Relaxed structures from a DFT study of these cases:
- bulk polar (Pca21) Hf0.5Zr0.5O2; ordered alloy, stress-free
- bulk rock-salt TiN; stress-free
- bulk bcc Mo; stress-free
- a shorted capacitor of polar (Pca21) Hf0.5Zr0.5O2 (001) on Ti-ended TiN(111) and under Mo(110); 8 cation planes thick, ordered alloy, rock-salt TiN and bcc Mo strained to fit the film, abrupt single-domain model

They can include metastable forms, forms that only their symmetry keeps from distorting, and reference structures, such as a clean host or a free molecule. Many lattices were held, and may come from another functional. Learned potentials proposed many of the starting structures, and made any amorphous part.

A periodic stack of film and electrode (24 Hf, 55 Mo, 30 N, 96 O, 40 Ti and 24 Zr atoms), relaxed in r2SCAN+rVV10 with its third lattice vector free:
269
Lattice="5.2453 0 0 0.0046 15.1053 0 -1.6432 6.4246 41.0553" pbc="T T T"
Hf 5.216 9.915 0.034
Zr 2.592 12.567 0.057
O 3.472 5.899 0.629
O 0.822 1.501 0.682
O 0.84 6.588 0.701
O 3.442 0.808 0.776
O 3.487 10.95 0.769
O 0.848 11.549 0.764
O 4.112 3.475 1.045
O 1.477 3.925 1.05
O 4.125 8.535 1.109
O 1.469 13.959 1.12
O 1.488 8.954 1.22
O 4.144 13.584 1.19
Hf 0.228 2.524 2.426
Zr 2.856 4.897 2.423
Hf 0.26 7.581 2.489
Zr 2.867 9.932 2.529
Hf 0.244 12.609 2.501
Zr 2.867 14.955 2.516
O 1.976 1.564 3.147
O 4.625 5.877 3.136
O 4.622 0.86 3.209
O 2.001 6.592 3.153
O 4.651 10.907 3.214
O 2.016 11.644 3.189
O 3.914 3.517 3.648
O 1.272 3.913 3.65
O 3.942 8.533 3.709
O 1.297 8.945 3.747
O 3.939 13.573 3.737
O 1.284 13.984 3.722
Zr 2.525 2.528 4.978
Hf -0.096 4.869 4.963
Zr 2.53 7.556 5.022
Hf -0.087 9.906 5.029
Zr 2.535 12.603 5.041
Hf -0.095 14.948 5.02
O 3.39 5.83 5.637
O 0.761 1.549 5.678
O 0.75 6.578 5.665
O 3.386 10.869 5.676
O 0.762 11.611 5.711
O 3.378 15.908 5.655
O 4.103 3.491 6.214
O 1.455 3.914 6.212
O 4.098 8.525 6.257
O 1.456 8.938 6.266
O 4.101 13.567 6.269
O 1.455 13.983 6.263
Hf 0.248 2.545 7.512
Zr 2.871 4.873 7.515
Hf 0.248 7.568 7.531
Hf 0.25 12.618 7.545
Zr 2.874 14.962 7.549
Zr 2.867 9.911 7.551
O 2.019 1.59 8.159
O 4.645 5.852 8.18
O 2.026 6.614 8.15
O 4.644 10.901 8.22
O 2.016 11.641 8.2
O 4.66 15.926 8.181
O 3.948 3.495 8.761
O 1.304 3.923 8.761
O 3.949 8.533 8.786
O 1.304 8.946 8.787
O 3.955 13.571 8.792
O 1.309 13.987 8.791
Hf -0.098 4.862 10.042
Zr 2.525 2.534 10.056
Zr 2.529 7.549 10.059
Hf -0.087 9.899 10.055
Zr 2.544 12.607 10.073
Hf -0.09 14.944 10.061
O 3.367 5.813 10.664
O 0.731 6.604 10.677
O 3.402 10.875 10.729
O 3.364 15.881 10.652
O 0.742 16.678 10.68
O 0.772 11.602 10.759
O 4.086 3.486 11.299
O 1.438 3.925 11.298
O 4.098 8.531 11.313
O 1.451 8.945 11.312
O 4.103 13.556 11.324
O 1.459 13.978 11.307
Hf 0.255 2.547 12.571
Zr 2.877 4.866 12.584
Hf 0.25 7.568 12.567
Zr 2.872 9.895 12.581
Hf 0.267 12.613 12.584
Zr 2.879 14.974 12.585
O 2.047 6.651 13.128
O 4.705 15.874 13.134
O 2.066 16.738 13.121
O 4.674 5.828 13.164
O 4.627 10.92 13.339
O 2.033 11.627 13.259
O 3.968 3.469 13.829
O 1.32 3.941 13.834
O 3.955 8.536 13.845
O 1.334 13.98 13.816
O 1.314 8.96 13.856
O 3.991 13.558 13.856
Zr 2.493 2.566 15.108
Hf -0.128 4.87 15.087
Zr 2.494 7.497 15.081
Hf -0.11 9.858 15.117
Zr 2.602 12.59 15.09
Hf -0.091 14.965 15.061
O 3.287 5.739 15.547
O 3.333 15.863 15.517
O 0.702 16.726 15.543
O 0.682 6.628 15.654
O 0.891 11.531 15.803
O 3.572 10.991 15.992
O 1.466 13.962 16.277
O 4.03 3.462 16.387
O 1.323 3.984 16.395
O 4 8.508 16.366
O 1.396 8.898 16.437
O 4.087 13.596 16.467
Hf 0.368 12.636 17.491
Zr 2.853 15.096 17.538
Hf 0.171 7.605 17.629
Zr 2.827 9.799 17.647
Hf 0.237 17.656 17.572
Zr 2.866 4.727 17.66
O 2.161 16.987 17.814
O -0.49 15.817 17.915
O 4.252 6.069 18.032
O 1.915 11.472 18.348
O 1.604 6.286 18.382
O 1.332 14.017 18.72
Mo 0.867 10.316 20.017
Mo -0.336 15.895 20.05
Mo 2.19 17.333 19.969
Mo 1.582 4.887 20.124
Mo 4.17 6.267 20.148
Mo 1.471 7.644 20.107
Mo 3.844 8.987 20.138
Mo 3.207 11.769 20.129
Mo -0.734 3.507 20.156
Mo 0.192 13.108 20.329
Mo 2.616 14.504 20.331
Mo 0.787 17.923 22.243
Mo 3.133 4.202 22.262
Mo 0.298 5.592 22.261
Mo 2.695 6.947 22.263
Mo -0.133 8.327 22.274
Mo 2.232 9.71 22.264
Mo -0.615 11.042 22.293
Mo 1.746 12.394 22.329
Mo 4.111 13.808 22.344
Mo 1.23 15.225 22.302
Mo 3.623 16.577 22.263
Mo 1.724 4.887 24.441
Mo 2.216 17.247 24.449
Mo -0.651 18.618 24.438
Mo 4.115 6.271 24.456
Mo 1.257 7.645 24.454
Mo 3.637 9.004 24.468
Mo 0.779 10.365 24.482
Mo 3.175 11.738 24.499
Mo 0.319 13.116 24.501
Mo 2.691 14.503 24.503
Mo -0.174 15.879 24.477
Mo 3.165 4.203 26.598
Mo 0.285 5.572 26.599
Mo 2.652 6.94 26.623
Mo -0.209 8.324 26.648
Mo 3.676 16.557 26.636
Mo 0.804 17.935 26.618
Mo 2.188 9.695 26.675
Mo -0.66 11.067 26.689
Mo 1.742 12.432 26.698
Mo 4.147 13.804 26.689
Mo 1.298 15.177 26.664
Mo 1.672 4.889 28.785
Mo 3.996 6.273 28.782
Mo 1.115 7.645 28.796
Mo 3.511 9.002 28.819
Mo 0.7 10.371 28.845
Mo 2.813 14.509 28.84
Mo -0.025 15.878 28.802
Mo 2.325 17.244 28.765
Mo -0.614 18.61 28.762
Mo 3.154 11.747 28.86
Mo 0.369 13.134 28.857
Ti 1.806 6.388 31.114
Ti -0.786 7.905 31.114
Ti 1.824 9.406 31.12
Ti -0.838 10.896 31.128
Ti 1.74 12.376 31.127
Ti -0.936 13.854 31.125
Ti 1.64 15.347 31.113
Ti -0.993 16.863 31.109
Ti 1.662 18.404 31.114
Ti -0.885 19.959 31.116
N 2.613 19.913 32.248
N 0.03 6.332 32.256
N 2.669 7.852 32.273
N 0.037 9.364 32.293
N 2.63 10.867 32.313
N -0.025 12.365 32.322
N 2.568 13.862 32.312
N -0.073 15.366 32.296
N 2.55 16.875 32.27
N -0.056 18.392 32.252
Ti 0.827 16.888 33.439
Ti 3.476 18.398 33.436
Ti 0.874 19.907 33.435
Ti 3.506 6.326 33.464
Ti 0.888 7.841 33.477
Ti 3.512 9.353 33.482
Ti 0.868 10.858 33.491
Ti 3.463 12.36 33.499
Ti 0.827 13.867 33.49
Ti 3.438 15.375 33.459
N 1.739 6.332 34.676
N -0.876 7.848 34.694
N 1.751 9.354 34.712
N -0.876 10.864 34.723
N 1.73 12.368 34.732
N -0.91 13.871 34.73
N 1.713 15.369 34.707
N -0.905 16.882 34.688
N 1.727 18.397 34.666
N -0.89 19.918 34.676
Ti -0.004 6.33 35.911
Ti 2.627 7.836 35.94
Ti -0.013 15.384 35.945
Ti 2.585 16.885 35.918
Ti -0.012 18.416 35.908
Ti 2.586 19.936 35.898
Ti -0.012 9.342 35.97
Ti 2.603 10.854 35.979
Ti -0.009 12.366 35.984
Ti 2.611 13.867 35.993
N 3.452 6.329 37.124
N 0.847 7.833 37.135
N 0.879 16.903 37.081
N 3.503 18.402 37.069
N 0.846 19.913 37.088
N 3.512 9.36 37.159
N 0.883 10.836 37.204
N 3.46 12.373 37.174
N 0.847 13.874 37.17
N 3.466 15.378 37.16
Ti -0.866 10.895 38.245
Ti -0.834 16.886 38.183
Ti 1.763 18.392 38.159
Ti -0.897 19.936 38.191
Ti 1.627 6.314 38.256
Ti -0.953 7.836 38.27
Ti 1.787 9.293 38.252
Ti 1.733 12.36 38.31
Ti -0.879 13.869 38.324
Ti 1.676 15.412 38.285
O 0.063 18.444 39.347
O 2.682 16.972 39.355
O -0.188 6.258 39.521
O 2.604 7.702 39.492
O -0.194 15.476 39.63
O 2.484 19.961 39.575
Zr 0.92 8.883 41.022
Hf 3.543 11.382 41.032
Zr 0.887 13.972 41.019
Hf 3.466 21.432 40.98

A periodic stack of film and electrode (24 Hf, 55 Mo, 30 N, 96 O, 40 Ti and 24 Zr atoms), relaxed in r2SCAN+rVV10 with its third lattice vector free:
269
Lattice="5.2453 0 0 0.0046 15.1053 0 -1.734 -2.6891 40.9918" pbc="T T T"
O 0.83 1.555 0.564
O 3.428 5.993 0.606
O 3.421 11.031 0.636
O 0.794 11.598 0.73
O 3.52 0.985 0.786
O 0.863 6.561 0.813
O 1.444 3.936 1.021
O 4.031 8.583 1.105
O 1.392 9.052 1.121
O 4.031 13.614 1.142
O 1.389 14.094 1.145
O 4.076 3.608 1.154
Hf 0.176 2.536 2.337
Zr 2.803 -0.11 2.433
Zr 2.747 5.001 2.366
Hf 0.171 7.679 2.419
Zr 2.785 10.041 2.372
Hf 0.18 12.68 2.401
O 1.915 1.592 3.131
O 4.55 0.956 3.235
O 4.508 6.013 3.161
O 1.889 6.635 3.226
O 4.545 11.033 3.194
O 1.922 11.691 3.192
O 1.148 3.942 3.598
O 3.789 3.646 3.653
O 3.833 8.67 3.669
O 1.202 9.02 3.684
O 3.862 13.671 3.705
O 1.212 14.038 3.701
Zr 2.468 2.599 4.901
Hf -0.168 4.959 4.889
Zr 2.47 7.654 4.947
Hf -0.16 10.003 4.937
Hf -0.156 -0.087 4.964
Zr 2.467 12.676 4.964
O 3.337 0.918 5.691
O 0.72 1.581 5.713
O 3.357 5.968 5.687
O 0.715 6.617 5.721
O 3.349 10.993 5.703
O 0.718 11.658 5.736
O 4.061 3.6 6.187
O 1.416 3.967 6.165
O 4.059 8.642 6.223
O 1.414 9.007 6.226
O 4.052 13.665 6.246
O 1.409 14.035 6.238
Zr 2.786 4.965 7.441
Zr 2.79 -0.063 7.481
Hf 0.168 2.619 7.451
Hf 0.178 7.655 7.461
Zr 2.794 10.015 7.479
Hf 0.181 12.692 7.495
O 1.916 1.626 8.208
O 4.53 6.008 8.244
O 1.909 6.649 8.236
O 1.929 11.702 8.235
O 4.532 0.96 8.256
O 4.551 11.025 8.261
O 3.841 3.619 8.717
O 1.202 3.983 8.717
O 3.853 8.656 8.762
O 1.21 9.013 8.765
O 3.854 13.686 8.779
O 1.211 14.057 8.775
Hf -0.181 -0.074 10.025
Zr 2.478 2.584 9.993
Hf -0.147 4.972 9.963
Zr 2.481 7.65 9.999
Hf -0.15 9.995 10.009
Zr 2.469 12.7 10.032
O 0.686 1.614 10.723
O 3.357 0.945 10.83
O 3.375 5.992 10.765
O 0.748 6.609 10.824
O 3.364 11.004 10.783
O 0.734 11.654 10.772
O 4.055 3.631 11.218
O 1.413 3.975 11.258
O 4.085 8.638 11.313
O 1.442 9.001 11.31
O 4.037 13.679 11.331
O 1.396 14.045 11.305
Hf 0.154 2.643 12.48
Zr 2.799 4.973 12.5
Hf 0.226 7.667 12.549
Hf 0.183 12.67 12.532
Zr 2.836 10.008 12.557
Zr 2.766 -0.112 12.652
O 1.843 1.632 13.134
O 4.595 10.968 13.339
O 1.939 11.683 13.322
O 4.554 6.029 13.366
O 1.922 6.617 13.395
O 4.421 1.102 13.526
O 3.894 3.642 13.702
O 1.271 3.937 13.796
O 3.928 13.546 13.843
O 1.13 14.052 13.805
O 3.935 8.607 13.866
O 1.311 9.018 13.868
Zr 2.566 2.393 14.909
Hf -0.086 4.917 15.002
Hf -0.444 -0.106 15.141
Zr 2.503 7.66 15.135
Hf -0.15 9.951 15.092
Zr 2.397 12.804 15.073
O 0.959 1.302 15.943
O 3.776 11.305 16.005
O 3.891 3.786 16.115
O 1.211 6.224 16.066
O 3.847 6.299 16.107
O 1.132 11.331 16.053
O 1.28 3.694 16.326
O 0.958 13.802 16.304
O 3.729 1.319 16.433
O 1.193 8.791 16.395
O 3.862 8.809 16.392
O 3.692 13.772 16.555
Zr 2.22 0.096 17.187
Hf -0.139 2.668 17.393
Zr 2.554 5.017 17.391
Hf -0.065 7.395 17.352
Hf -0.175 12.356 17.385
Zr 2.526 10.108 17.506
O 3.382 3 18.641
O 0.725 10.74 18.632
O 0.817 1.317 18.662
O 3.385 11.988 18.657
O 0.697 13.568 18.839
O 3.288 -0.027 18.925
Ti 4.192 4.525 19.919
Ti 1.543 6.067 19.948
Ti 4.182 1.493 20.04
Ti 1.663 3.014 19.957
Ti 4.135 7.532 20.027
Ti 1.493 9.111 20.019
Ti 4.222 10.536 19.98
Ti 1.604 12.057 20.045
Ti 1.52 -0.021 20.106
Ti 4.186 13.576 20.084
N 2.444 1.498 21.142
N -0.15 3.006 21.088
N 2.443 4.534 21.092
N -0.199 6.042 21.063
N 2.38 7.568 21.064
N -0.232 9.045 21.126
N -0.176 12.064 21.147
N -0.203 -0.019 21.185
N 2.442 10.555 21.156
N 2.434 13.578 21.183
Ti 3.339 -0.009 22.34
Ti 0.701 1.502 22.332
Ti 3.312 3.027 22.297
Ti 0.661 4.531 22.257
Ti 3.291 6.03 22.278
Ti 0.674 7.536 22.291
Ti 3.282 9.051 22.304
Ti 0.646 10.561 22.346
Ti 3.308 12.058 22.357
Ti 0.699 13.576 22.362
N 1.574 3.021 23.535
N 4.185 4.526 23.526
N 1.539 6.027 23.531
N 4.193 -1.524 23.584
N 1.585 0 23.575
N 4.204 1.517 23.554
N 4.148 7.535 23.55
N 1.53 9.046 23.565
N 4.165 10.555 23.584
N 1.558 12.066 23.585
Ti 2.446 -1.51 24.824
Ti -0.157 -0.004 24.816
Ti 2.475 1.504 24.805
Ti -0.163 3.022 24.78
Ti 2.44 4.531 24.755
Ti -0.208 6.032 24.764
Ti 2.39 7.534 24.778
Ti -0.238 9.042 24.793
Ti 2.408 10.561 24.802
Ti -0.189 12.074 24.82
N 3.335 3.021 25.946
N 0.681 4.522 25.942
N 0.734 -1.508 26.006
N 3.366 0.009 25.99
N 0.738 1.518 25.965
N 3.27 6.019 25.951
N 0.623 7.521 25.971
N 3.244 9.033 25.993
N 0.65 10.551 25.999
N 3.32 12.079 26.008
Ti -0.981 -1.512 27.139
Ti 1.662 0.025 27.15
Ti -0.983 1.535 27.148
Ti 1.588 3.025 27.14
Ti -1.091 4.502 27.135
Ti 1.484 5.982 27.133
Ti 4.08 7.472 27.141
Ti 1.466 8.983 27.141
Ti -1.111 10.505 27.143
Ti 1.579 12.04 27.144
Mo 3.036 2.33 29.419
Mo 0.24 3.702 29.406
Mo 2.698 5.076 29.406
Mo -0.101 6.451 29.428
Mo 1.179 -1.758 29.5
Mo 3.497 -0.398 29.491
Mo 0.619 0.962 29.452
Mo 2.319 7.811 29.452
Mo -0.542 9.184 29.462
Mo 1.804 10.568 29.464
Mo -1.118 11.965 29.476
Mo -0.232 -1.082 31.64
Mo 2.146 0.295 31.623
Mo -0.715 1.665 31.614
Mo 1.688 3.029 31.585
Mo -1.153 4.395 31.576
Mo 1.252 5.757 31.589
Mo 3.648 7.126 31.585
Mo 0.791 8.51 31.605
Mo 3.169 9.891 31.622
Mo 0.287 11.268 31.642
Mo 2.649 12.641 31.645
Mo 1.21 -1.768 33.81
Mo 3.585 -0.407 33.811
Mo 0.735 0.974 33.791
Mo 3.132 2.351 33.785
Mo 0.268 3.719 33.793
Mo 2.662 5.083 33.784
Mo -0.184 6.448 33.772
Mo 2.206 7.818 33.783
Mo -0.665 9.183 33.779
Mo 1.714 10.574 33.781
Mo -1.153 11.958 33.789
Mo 0.745 8.496 35.94
Mo 3.162 9.884 35.944
Mo 0.284 11.248 35.946
Mo -0.219 -1.073 36.006
Mo 2.169 0.244 36.023
Mo -0.712 1.624 35.965
Mo 1.677 3.006 35.984
Mo -1.154 4.434 36.003
Mo 1.223 5.787 35.989
Mo 3.599 7.131 36.017
Mo 2.64 12.648 35.997
Mo 0.37 3.678 38.01
Mo 1.675 10.471 37.986
Mo -1.055 11.979 37.987
Mo 3.177 2.339 38.061
Mo 2.138 7.915 38.078
Mo 1.274 -1.891 38.242
Mo 0.674 0.857 38.169
Mo 2.623 4.985 38.235
Mo -0.207 6.601 38.184
Mo -0.773 9.182 38.195
Mo 3.447 -0.555 38.275
O -0.398 2.324 39.435
O 2.395 1.027 39.565
O 1.652 6.498 39.584
O -1.031 10.743 39.72
O -1.107 5.629 39.79
O 1.562 11.633 39.76
Zr 0.713 4.954 40.844
Hf 3.324 12.295 40.832
Zr 0.867 -0.178 40.899
Hf 3.347 7.305 40.88
Zr 0.692 10.007 40.856
Hf 3.396 2.308 40.981
